Compound  Space group  System  Functional  Remark  Result
CH3C(CH3)CH3(ads) on TiN(100) with N/Ti termination  -  -  optB88-vdW//rev-vdW-DF2  the same calculation in rev-vdW-DF2 missed its lab check  E_form using CH4 gas and H2 gas as references 2.16 eV
a-InGaZnO4 (low density, 5.24 g/cc)  -  10 non-hydroxyl O atoms (those within 4 Å of the defect) at interstitial H (charge +1; as a hydroxyl; nearest metals Ga at 2.3 Å, Zn at 2.6 Å, In at 2.6 Å, Zn at 3.1 Å and Zn at 3.4 Å)  DFT-r2SCAN  not checked against measurements; a learned potential made the glass; without the cell's charged background, about 0.2 eV higher per unit of positive charge  mean initial-state O 1s core-level shift (CLS) in binding energy vs. the same atoms without the defect 0.22 eV
a-InGaZnO (In:Ga:Zn = 5:1:3)  -  In atom (bonded to 6 O at 2.10 to 2.31 Å), defect-free, melt-quenched sample 3  LAK on r2SCAN geometries  such values missed their lab check, which had only other elements; a learned potential made the glass  C_Q (e²qQ/h) of ¹¹⁵In -225 MHz
SiH4 adsorbed on bare β-Ga2O3(010)  -  coverage 0.73 per nm², intact  RPBE-D3//r2SCAN+rVV10  not checked against measurements; partly dissociated, with a bond stretched by over 18%; the surface is metastable, as it has a lower form; at best metastable, as a reacted form is lower in r2SCAN+rVV10  ΔE_ads (negative means binding) -0.95 eV
monoclinic HfO2  P21/c  Si on Hf's site next to interstitial H, charge -1, C1 symmetry, local vibrational mode: the highest of 6, mainly a stretch of Si-H  DFT-r2SCAN  -  fraction of the mode's kinetic energy localized on the defect's H atom 0.97; fraction of the mode's kinetic energy localized on the defect's Si atom 0.03
Ge(100)-(2×1) with the dangling bond of each dimer atom saturated by H  -  band of the Ge-Si stretch of Si bonded to three C and Ge (mixed with the motion of the slab's own bonds; one mode per cell) at the reacting site after the step Ge-H* + SiMe3(NMe2) → Ge-SiMe3* + HNMe2, 1.3 nm² supercell  rev-vdW-DF2  the product may have lower forms  harmonic normal-mode frequency 327 1/cm
clean (001) surface of C54-TiSi2  -  reaction Hf(NMe2)4 → C8H23HfN4* + H* (by C-H scission; Hf(NMe2)4 = tetrakis(dimethylamido)hafnium), at a gas pressure of 10 Pa, in a 1.57 nm² simulation cell  transition-state theory on rev-vdW-DF2//r2SCAN+rVV10  this method missed its lab check on sticking probabilities; assumes that the H is carried off; the slab has a lower form; with estimated vibrations  log10 of the net rate per site in s⁻¹ at 150 °C, for this reaction in the absence of competing ones 2.0; log10 of the net rate per site in s⁻¹ at 250 °C, for this reaction in the absence of competing ones 3.8; log10 of the net rate per site in s⁻¹ at 350 °C, for this reaction in the absence of competing ones 4.0; log10 of the net rate per site in s⁻¹ at 450 °C, for this reaction in the absence of competing ones 4.0
low quartz (silicon dioxide)  -  Ga dopant on a Si site paired with the H interstitial, net spin moment: 1 μB for charge -1, 0 μB for charge -2, metastable defect configuration for charge -1  DFT-r2SCAN  one charge is never the lowest (negative U); the pair isn't bound at some charges; such energies were too low in their lab check  vertical photoionisation energy for electron release from charge state -2 4.05 eV; photon energy of vertical emission on hole capture at charge -2, if radiative 2.56 eV
third transition state in the aqueous cleavage of the Si-O bond of Si(CH3)(OH)2-OH (a cluster model of a low-k organosilicate) by HF2⁻  -  3 further explicit waters, etchant at 1 mol/L, associative path; at this point: Si-O breaks  ωB97M-V/SMD//B3LYP-D4  -  Wiberg bond index of the Si–O bond to the leaving group 0.22; IAO charge on the central Si atom 1.84 e; leaving-oxygen IAO charge -0.76 e
SiHOC(CH3)(CHC(CH3)(O))* → SiOC(CH3)(CHC(CH3)(O))* + H* on Ru(10-15)  -  -  rev-vdW-DF2  -  Si–H distance in the transition state, breaking bond 2.14 Å; rigid-slab imaginary frequency at the first-order saddle point, given as a positive number 344 1/cm; q_Bader(ads) at the TS -0.42 e; ΔE_ZPE‡ for the forward reaction -0.01 eV
gaseous APTES  -  name: (3-aminopropyl)triethoxysilane  ωB97M-V//ωB97X-D3(BJ)  -  cation energy change on optimisation from the neutral molecule's geometry -0.96 eV
gaseous HfCl3(NC4H8)⁻  -  doublet, anion of: trichloro(pyrrolidino)hafnium  ωB97X-D3(BJ)  -  Hirshfeld spin population on the pyrrolidino ligand 0.07
short-circuited metal-ferroelectric-metal capacitor with (001)-oriented Pca21 Hf0.5Zr0.5O2 and IrAl(110) electrodes  -  8 cation planes thick, ordered alloy, CsCl-type IrAl strained to fit the film, abrupt single-domain model, polarization counted from cubic fluorite, planes counted from the interface that the polarization points away from  r2SCAN+rVV10  not checked against measurements  plane-resolved DOS at E = EF in cation plane no. 1 0.050 per eV per cation; plane-resolved DOS at E = EF in cation plane no. 2 0.0018 per eV per cation; plane-resolved DOS at E = EF in cation plane no. 3 0.00015 per eV per cation; plane-resolved DOS at E = EF in cation plane no. 4 8.9e-06 per eV per cation; plane-resolved DOS at E = EF in cation plane no. 5 2.1e-05 per eV per cation; plane-resolved DOS at E = EF in cation plane no. 6 0.00027 per eV per cation
Zn-Hf co-doped wurtzite AlN with 16.7% Zn and 16.7% Hf on the cation sites  -  (0001) film, biaxial strain ε = -1%, one Al32Zn8Hf8N48 quasirandom cell, no domain walls  DFT (LDA)  not checked against measurements  piezoelectric coefficient e33 2.04 C/m²; piezoelectric coefficient e31 -0.74 C/m²; piezoelectric coefficient e15 -0.41 C/m²; e31,f -1.71 C/m²
amorphous Si3N4 with 4.3 NH2 and 4.3 NH per nm²  -  trichloro(cyclopentadienyl)hafnium adsorbed on a full inhibitor layer of acetylacetone (enol) (bound by Hacac + NH2* → C5H7O2* + NH3; 3.4 per nm²), less one molecule per cell,, 1.16 nm² cell, gas at 10 Pa  transition-state theory on HSE06-D3(BJ)//r2SCAN+rVV10  not checked against measurements; one patch of a glass that a learned potential made; the slab has a lower form; with estimated vibrations  log10 of the equilibrium site occupancy (fraction of sites) by the intact molecule at 250 °C, neglecting reactions -7.4
CuCl_ads → Cu_ads + Cl_ads on the (111) surface of copper  -  -  rev-vdW-DF2  this method puts whole depositions too far uphill  ΔE_rxn (species adsorbed separately) 0.05 eV
Si(100)-(2×1), with one OH and one H on each dimer, and every OH on the same side of the row  -  O atom (in a molecule with no bond to the surface; bonded to C; accepting an H bond from O) of intact adsorbed HCOOH, coverage 0.85 per nm²  r2SCAN on r2SCAN+rVV10 geometries  at best metastable, as a reacted form is lower; less sure, as electrons probably drifted into a level that the hole pulls down  final-state partial charge on O from Bader analysis, including the charge of the core hole -0.70 e; number of electrons gained by the adsorbate on core-hole formation from Bader analysis, which overestimates the charge transfer 0.16
am-Al2O3 with a surface OH concentration of 7.2 per nm²  -  N atom (bonded to 3 C, and to Al of the surface) of intact adsorbed NMe3, coverage = 0.90/nm2  PBEsol ΔSCF on r2SCAN+rVV10 geometries  one small patch, and a learned potential made the glass; the surface is metastable, as it has a lower form  N 1s binding energy (referenced to the vacuum level of the adsorbate-free surface, calibrated to one measured line) 405.85 eV
bare W(110) slab  -  reaction [C5H14NSi]* + HfCp2Me2 → Me* + [C5H14NSi]Hf(C5H5)2Me* (HfCp2Me2 = bis(cyclopentadienyl)dimethylhafnium) at a full inhibitor layer of (dimethylamino)trimethylsilane (bound by SiMe3(NMe2) → SiC5H14N* + ½ H2; 2.0 per nm²), 1.48 nm² surface unit cell  r2SCAN+rVV10  not checked against measurements; other bonds change too  reaction energy with the products still adsorbed, referenced to the separated reactants -0.03 eV
the reaction Nb(Cp)* + H* → Nb* + CpH* on Si-terminated NbSi2(10-12)  -  -  rev-vdW-DF2  the saddle has no imaginary mode on a rigid slab; the saddle is only one stage's, and another may be higher; the barrier may be too low, as DFT didn't follow the whole path; DFT didn't follow the whole path  Nb–C distance in the transition state, breaking bond 3.50 Å; C-H bond length in the transition state (forming bond) 1.10 Å; q_Bader(ads) at the TS -0.44 e; ΔE_ZPE‡ for the forward reaction 0.02 eV
vanadium on W's site in free-standing monolayer 2H-WTe2  -  -  DFT-HSE06  depends on the cell's size; such values missed their lab check  (+1/0) CTL above the VBM -0.11 eV; (+1/0) CTL below the CBM 1.64 eV; (+1/0) charge transition level relative to the vacuum level -5.11 eV
free-standing Hf0.5Zr0.5O2 slab (parent phase: polar orthorhombic Pca21, orientation: (111), cation layers: 5)  -  polar axis along c, alternating Hf and Zr planes, 4 H2O adsorbed per 45 Å² surface cell on each side  r2SCAN on r2SCAN+rVV10 geometries  not checked against measurements; includes the effect of the field from its faces' net charge  surface excess energy per unit area relative to the parent crystal and gaseous H2O at 0 K, averaged over both sides -0.219 J/m^2; relative energy ΔE taking the bulk m-phase (P21/c) and isolated H2O at 0 K as zero -7.5 meV per cation
orthorhombic HfO2(100) on amorphous SiO2  -  Hf atom (bonded to 7 O at 2.03 to 2.24 Å; 6.3 Å into the orthorhombic HfO2 from the interface) in a stack  DFT-HSE06  one small model of the interface  ground-state intrinsic atomic orbital (IAO) charge on the hafnium atom 1.56 e
bare RuAl(110)  -  C atom (bonded to 2 H, C and Ga) of intact adsorbed GaEt3, coverage 1.00 per nm²  r2SCAN+rVV10  partly dissociated, with a bond stretched by over 18%; at best metastable, as a reacted form is lower  bonded C–H distance 1.10 Å; d(C–C) 1.52 Å; bonded C–Ga distance 2.00 Å; vertical offset Δz from the highest non-H atom of the pre-adsorption surface 3.4 Å
gas-phase transition state leading from Ir(CH2CHCH2)(CO)3 and Si2H6 to the oxidative-addition product Ir(CH2CHCH2)(SiH3)2(CO)3  -  along the singlet reaction coordinate  ωB97X-D3(BJ)  -  r_Si–Si (bond being broken) 2.38 Å; Si-Si Mayer bond order (breaking bond) 0.90; Ir-Si distance (shorter forming bond) 2.87 Å; Ir-Si Mayer bond order (shorter forming bond) 0.18; Ir-Si distance (longer forming bond) 2.94 Å; Ir-Si Mayer bond order (longer forming bond) 0.15
gaseous Ru(C2Me2)(CO)4  -  name: (2-butyne)tetracarbonylruthenium  ωB97X-D3(BJ)  -  shortest central atom–ligand distance d(Ru–C) 1.939 Å; maximum centre-to-ligand Ru–C distance 2.177 Å; minimum bond angle θ(C–Ru–C) 93 deg; widest C–Ru–C angle 170 deg; smallest C-Ru-C2Me2 angle 85 degrees; largest C-Ru-C2Me2 angle 127 degrees
wurtzite gallium(III) nitride  -  O interstitial, charge 0, Cs symmetry, local vibrational mode: the 2nd highest of 3, in a phonon gap  DFT-r2SCAN  its lab check passed, but had no case like this  isotopic shift in harmonic frequency when the defect's ¹⁶O is replaced by ¹⁸O -2.5 1/cm; harmonic ¹⁴N → ¹⁵N isotope shift for an N atom 1.46 Å from the defect O atom -8.7 1/cm
rs-AlN with 12.5 cation% Ca and 12.5 cation% Ti  -  zero pressure, one Al36Ca6Ti6N48 SQS  HSE06 on r2SCAN+rVV10 geometries  this method missed its lab check  computed bandgap (counting any defect levels) 2.03 eV
Si–Ge bond-breaking step in the wet etching of SiGe (modeled by the Si(GeH3)(OH)2-GeH3 cluster) by aqueous HF with acetic acid  -  associative mechanism, 3 additional explicit waters, preformed etchant complex at 1 mol/L  PBE0-D3(BJ)/SMD//B3LYP-D4  this method missed its lab check  relative free energy of the product complex (PC) at 25 °C, with the sum of the isolated reactants set to zero -79.5 kJ mol⁻¹
conversion of surface-bound Al(CH3)3I and MoI3 into surface-bound Al(CH3)2I and Mo(CH3)I3 on Mo(110)  -  -  RPBE//rev-vdW-DF2  an adsorbate has partly split; a pose with a barely broken bond is lower; a bond is so stretched that an adsorbate may be little more than its pieces; close to its periodic image, so may depend on the cell's size; the barrier may be far too high, as the path may not begin at the reactant's lowest pose; only an estimate, as no saddle converged; a reactant or product has no intact minimum  activation energy relative to the separately adsorbed reactants 0.75 eV
interstitial N at the coincidence interface of Si-terminated CoSi2(111) with two sheets of graphene  -  solute density one per 1.10 nm², 3:7 coincidence cell, 10.9° rotation, graphene strained by 0.1% and 0.1%  RPBE+D4  not checked against measurements; an idealized interface, with no sites tried inside the graphene  minimum segregation energy over all sites, referenced to an interstitial site in bulk CoSi2 (negative = attractive) -1.21 eV
gas-phase dissociation Ga(MeCp)Me2⁻ → GaMe2⁻ + MeCp  -  -  ωB97M-V//ωB97X-D3(BJ)  not checked against measurements  energy of dissociation at 0 K 1.99 eV